Within r2SCAN, the CoRuScP2(100) surface (I-4m2, No. 119) (5.7 Å thick) is found to have an electronic density of states near the Fermi level (within about 0.2 eV) of 0.686 states/eV per atom.
An In atom occupying a Ge lattice site (site 4 of 5) in SnGe9 (Cm, No. 8) (substitution level 1/27) was studied in GAM, where its electronic density of states near the Fermi level (within about 0.4 eV) equals 0.146 states/eV per atom.